First-principles data

## Ga2Sr3Ba2 (C2/m, No. 12)
r2SCAN meta-GGA results
plasma frequency: 2.29 eV
r.m.s. Fermi speed: 3.64 ×10⁵ m/s
interconnect figure of merit ρλ: 38.8 ×10⁻¹⁶ Ω m²
minimum plasma frequency: 0.95 eV
largest intraband plasma frequency: 3.29 eV
resistivity scaling figure of merit ρλ for the best axis: 20.6 ×10⁻¹⁶ Ω m²

## ZrCo2Zn (Fm-3m)
r2SCAN meta-GGA results
nearest-neighbour Co–Zn distance: 2.62 Å
nearest-neighbour Zr–Co distance: 2.62 Å

## K2FeF4 (I4/mmm)
r2SCAN+U results
n-type DOS effective mass: 0.56 m0
N_C (300 K): 1e+19 cm⁻³
ΔE to next CB (same spin): 0.50 eV
hole DOS mass m_dh: 24 m0
effective density of states in the valence band at 300 K: 2.9e+21 cm⁻³
splitting between the top valence band and the next same-spin band: 1.84 eV

## Au12Ge (Im-3)
r2SCAN meta-GGA results
real part ε_1 of the complex permittivity for 633 nm light: -10
imaginary part of the dielectric function at 633 nm: 15